When monoclinic Ag3Br2F6Pu [C2/m, No. 12] is calculated with r2SCAN+U, the site moments (Pu) is 2.80 μB. We ran DFT (r2SCAN) on tetragonal Fe2NNiPd [P4/mmm, No. 123] and found that its site moments (Fe) is 2.80 μB, its site moments (Ni) is 0.36 μB, its site moments (Pd) is 0.38 μB and its site moments (N) is 0.04 μB. When monoclinic CuTe4V2 [Pm, No. 6] is calculated with DFT (r2SCAN), the site moments (Cu) is -0.06 μB. We ran DFT (r2SCAN) on monoclinic N4NpUZr2 [P2/m, No. 10] and found that its site moments (U) is 1.45 μB and its site moments (Np) is 2.97 μB.